First-principles data

1. MgFe2O4 (R3m), element: Li: the filling of voids (a learned potential's choice of filling) number of Li atoms inserted per formula unit 1
2. Cr8O21 (P1), element: Li: the filling of voids (a learned potential's choice of filling) number of Li atoms inserted per formula unit 1
3. Al2CrO11V2 (Cm), element: Li: the filling of voids (a learned potential's choice of filling) number of Li atoms inserted per formula unit 1
4. Li4Mn3O8 (F222), element: Li: the filling of voids (a learned potential's choice of filling) number of Li atoms inserted per formula unit 1
5. F6InNi (P312), element: Li: the filling of voids (a learned potential's choice of filling) number of Li atoms inserted per formula unit 1
6. murdochite-type MnNi6O8: the filling of voids (a learned potential's choice of filling) number of Li atoms inserted per formula unit 1
7. NiV2O6 (C2/c): the filling of voids (a learned potential's choice of filling) number of Li atoms inserted per formula unit 1
8. SrMnIrO6 (P312), element: Li: the filling of voids (a learned potential's choice of filling) number of Li atoms inserted per formula unit 1
9. LiO4Ti2 (R-3m), element: Li: the filling of voids (a learned potential's choice of filling) number of Li atoms inserted per formula unit 1
10. GdO4SrV (I4mm), element: Li: the filling of voids (a learned potential's choice of filling) number of Li atoms inserted per formula unit 1